DFT results

1. trigonal Sn5Si2C (No. 156), P = 4 GPa: DFT-r2SCAN lattice constant a 4.080 Å, unit-cell parameter c 13.70 Å, theoretical density 5.566 g cm⁻³, mean nearest-neighbour distance 2.374 Å, shortest C–neighbor distance in the first coordination shell 1.882 Å, longest C bond length in the first coordination shell 1.882 Å
2. tetragonal NbVN (No. 129): AM05 calculated band gap 0.0 eV
3. tetragonal IrAgCu2 (No. 123): DFT-PBEsol elastic Debye temperature θ_D 306.5 K
4. Ge2F2IBr (Cc): rVV10 hole effective mass m_h* harmonically averaged over directions 1.223 m0, shear modulus (VRH average) 9.15 GPa, Young's modulus (Voigt–Reuss–Hill average) 23.17 GPa, maximum zone-centre phonon frequency ω_max of the modelled cell 423.1 1/cm, polycrystalline Poisson's ratio ν (Hill average) 0.266
5. K3VO4 (I-42m), +1% biaxial strain in the (001) plane: DFT-PBEsol strain energy per atom 0.398 meV per atom, average in-plane normal stress (+ tensile, − compressive) 0.314 GPa
6. tetragonal YAlO2S (No. 99): DFT (LDA) CBM effective mass 0.44 m0
7. tetragonal TiMoN (No. 123): DFT-r2SCAN (ρλ)_ab 5.536 10⁻¹⁶ Ω m², ρλ product along [001] 8.257 10⁻¹⁶ Ω m²
8. rhombohedral LaNi2In (No. 166): MS-PBEl cell volume per atom 20 Å³ per atom
9. Sc5YN6 (Pmmm): DFT-PBEsol shear modulus (VRH average) 154.3 GPa, Young's modulus (Voigt–Reuss–Hill average) 369.2 GPa, polycrystalline Poisson's ratio ν (Hill average) 0.197, longitudinal sound speed in the polycrystalline material 9.329 km s⁻¹, S-wave velocity of the polycrystalline material 5.734 km s⁻¹, elastic Debye temperature θ_D 829.2 K
10. tetragonal BaMnSn (No. 129): HISS maximum site-projected spin moment 4.662 μB
11. tetragonal PdCu4 (No. 87), +2.25% axial strain along [001] at fixed cross-section: HSE12s mean density of states in a window of roughly ±0.2 eV centred on E_F 0.236 states/eV per atom, strain energy per atom 2.903 meV per atom, uniaxial stress σ (positive in tension) 3.230 GPa
12. tetragonal In5PAs4 (No. 119), -1.2% equibiaxial strain in (001): DFT (LDA) cell volume per atom 27 Å³ per atom
13. triclinic Mg3Zn3S2Se2Te2 (No. 1): rMS-RPBEl CBM effective mass 0.19 m0
14. monoclinic LaLuTa2O8 (No. 5): DFT-PBEsol min. optical phonon freq. at Γ (imag. as negative) 97.26 1/cm, ε_∞ (isotropic average) 4.793, directionally averaged long-wavelength refractive index 2.189
15. rhombohedral CaCdPH (No. 166): DFT-r2SCAN E_f -0.7 eV per atom
16. monoclinic SrAsH (No. 11): QSGW calculated band gap 1.9 eV